First-principles data

## trigonal molybdenum phosphide (P3m1), substitutional Re on the Mo site (ReMo), on 1 of 18 sublattice sites
OFR2 results
remark: doubtful: it includes the strain energy of another functional's geometry
ΔE<sub>sub</sub>: 0.81 eV

## Nb3W4Mo (P4/mmm), neutral W-on-Nb antisite (site 1 of 2), 32-atom cell
DFT-r2SCAN results
DOS within ~0.4 eV of E<sub>F</sub>: 0.472 states/eV per atom

## Ru2Ni3Al5 (Cmmm)
PET-OMat-S (machine-learned potential) results
shear modulus (VRH average): 77.82 GPa
E<sub>VRH</sub>: 202.8 GPa
Poisson's ratio (Voigt–Reuss–Hill average): 0.303
longitudinal sound velocity v<sub>l</sub> (polycrystalline): 6.400 km/s
v<sub>t</sub> (polycrystal): 3.404 km/s
Θ<sub>D</sub> (elastic): 485.5 K

## IrAu5 (P-1)
DFT-r2SCAN results
magnetic moment: 0.10 μB/atom

## monoclinic Hg1 Pb2 S3(100) (C2/m), 12.0 Å thin film
DFT-r2SCAN results
calculated lowest direct bandgap: 1.391 eV

## D011 nickel trialuminide
DFT-PBEsol results
average volume per atom: 14.4 Å3/atom

## Ba3STeSe (P2/m)
PBEsol+D3(BJ) results
average volume per atom: 34.9 Å3/atom

## hexagonal Al1 Mg3 Y3 Zn2(10-10) (P-62m), 19.7 Å thin film
HISS results
E<sub>vac</sub> − E<sub>F</sub>: 3.20 eV

## monoclinic Ag2 Sr1 Te2 (C2/c)
r²SCAN+D3(BJ)-ATM results
enthalpy of formation: -0.79 eV/atom

## hexagonal Co7 Fe1(11-20) (P-6m2), 6.1 Å thin film
DFT-HSE06 results
remark: doubtful: it includes the strain energy of another functional's geometry
E<sub>surf</sub>: 1.42 J m-2

## palmierite-type Ba<sub>3</sub>Nb<sub>2</sub>O<sub>8</sub> (R-3m)
DFT-r2SCAN results
calculated electronic band gap: 5.26 eV

## monoclinic Cd9 Hg6 Se13 Te2 (Cm), large pair separation
AM05 results
remark: doubtful: it includes the strain energy of another functional's geometry
pair interaction energy (negative = attractive): -0.112 eV

## Sc3RhNi2 (P4/mmm), (110) surface, 6.6 Å film
DFT-HSE06 results
remark: doubtful: it includes the strain energy of another functional's geometry
E<sub>surf</sub>: 1.52 J m-2

## Y3Al2N5 (Immm)
SevenNet-0 (machine-learned potential) results
enthalpy of formation: -1.28 eV/atom

## ε-indium sulfide
PET-OMAD-S (machine-learned potential) results
enthalpy of formation: -0.58 eV/atom
observed: In2S3 (I41/amd): formation enthalpy = -85 kcal/mol, or -0.737 eV/atom (298 K)

## chalcopyrite silver aluminum sulfide, substitutional Rh on the Al site (RhAl), on 1 of 8 sublattice sites
DFT (LDA) results
remark: doubtful: it includes the strain energy of another functional's geometry
ΔE<sub>sub</sub>: 3.94 eV